Simulation summary

- Ag2CoGaF7 weberite: r²SCAN largest spin moment on one atom 2.760 μB
- Li4Fe3NiO8 in R-3m: r²SCAN largest spin moment on one atom 4.064 μB
- NaLiFe2F6 in Amm2, -2% axial strain in the [001] direction: GGA-PBEsol largest spin moment on one atom 3.418 μB, energy relative to the unstrained cell 1.019 meV/atom, uniaxial stress, positive in tension -1.502 GPa
- Mg15Eu6Cd8C in Fm-3m: PBE+U largest spin moment on one atom 6.740 μB
- MnSnSe3 in R3, -2% uniaxial strain along [0001]: HSE06 largest spin moment on one atom 4.365 μB
- NiO, sheet: HSE06 largest spin moment on one atom 1.222 μB
- CrTaO4 in I41md, ferromagnetic: PBE+U largest spin moment on one atom 2.819 μB
- PbMnI4 in R-3m, on the lattice of PbCdI4: HSE06 largest spin moment on one atom 4.553 μB